Calculated properties

compound, symmetry, functional, energy of formation [eV/atom]
potassium thiogallate, "I4/mcm, tetragonal", PET-MAD-S 1.6 (machine-learned potential), -1.23